| crystal | symmetry | case | theory | calculated energy band gap [eV] |
|---|---|---|---|---|
| W₂Mo₂NbCrC₆ | Cm | -3.6% biaxial strain in the (001) plane, other dimensions held | hybrid DFT (HSE06) | 0.00 |
| CsB3S5 | P1 | +3% uniaxial strain along [100], other dimensions held | DD-r2SCANH | 4.52 |
| NiPt3S4 | Fmmm | - | hybrid DFT (HSE06) | 1.19 |
| chromium hafnium fluoride (CrHfF₆) | I4/mmm | spins alternating (001) planes | DFT (PBEsol) | 0.31 |